{"formula": "amorphous In-Ga-Zn oxide (In:Ga:Zn = 1:3:2)", "case": "metal with a share of the trapped electrons at interstitial H (charge -1; with two electrons trapped on metals)", "xc": "HSE06 ΔSCF on r²SCAN geometries", "remark": "not checked against measurements; a learned potential made the glass; without the cell's charged background, about 0.2 eV higher per unit of positive charge; some sites include a lasting rearrangement of the glass; most sites are probably less stable than at charge +1", "core-level Ga 2p binding-energy shift (relative to its element's mean in the defect-free film, mean over 15 sites where that is Ga) [eV]": -0.52, "core-level Ga 2p binding-energy shift (relative to its element's mean in the defect-free film, lowest of 15 sites where that is Ga) [eV]": -1.04, "core-level Ga 2p binding-energy shift (relative to its element's mean in the defect-free film, highest of 15 sites where that is Ga) [eV]": 0.04, "core-level Zn 2p binding-energy shift (relative to its element's mean in the defect-free film, mean over 4 sites where that is Zn) [eV]": -0.07, "core-level Zn 2p binding-energy shift (relative to its element's mean in the defect-free film, lowest of 4 sites where that is Zn) [eV]": -0.48, "core-level Zn 2p binding-energy shift (relative to its element's mean in the defect-free film, highest of 4 sites where that is Zn) [eV]": 0.11}
{"formula": "wurtzite GaN", "sg": "#186", "case": "P–F defect pair (P_N–F_N), charge +2, atom: Ga with 2 N at 1.87 Å, 1 P at 2.18 Å and 1 F at 2.24 Å, 2.2 Å from the defect", "xc": "HSE06 ΔSCF on r²SCAN geometries", "remark": "such values missed their lab check, which had only other elements", "core-level Ga 2p binding-energy shift (relative to the perfect crystal) [eV]": 1.49}
{"formula": "amorphous InGaZnO4 (cooled at 270 K/ps)", "case": "Ga atom (neighbours O at 1.78, 1.80 and 1.80 Å; nearest metal Ga at 3.17 Å; 2.43 Å from the defect) at an O vacancy (charge +2; the missing O was bonded to 1 In, 1 Ga and 2 Zn; nearest metals In at 2.2 Å, Ga at 2.4 Å, Zn at 2.4 Å, Zn at 2.5 Å and In at 3.6 Å)", "xc": "HSE06 ΔSCF on r²SCAN geometries", "remark": "not checked against measurements; a learned potential made the glass; without the cell's charged background, about 0.2 eV higher per unit of positive charge", "core-level Ga 2p binding-energy shift (relative to its element's mean in the defect-free film) [eV]": 1.55}
{"formula": "amorphous InGaZnO_x (In/Ga/Zn molar ratio 1/4/1)", "case": "Ga atom (with a share of the trapped electrons; neighbours O at 1.91, 1.94, 1.96 and 2.17 Å; nearest metal Ga at 2.96 Å; 1.65 Å from the defect) at an O vacancy (charge 0; the missing O was bonded to 3 Ga; nearest metals Ga at 1.5 Å, Ga at 1.7 Å, Ga at 2.3 Å, Ga at 3.1 Å and Zn at 3.1 Å)", "xc": "HSE06 ΔSCF on r²SCAN geometries", "remark": "not checked against measurements; a learned potential made the glass", "core-level Ga 2p binding-energy shift (relative to its element's mean in the defect-free film) [eV]": -0.15}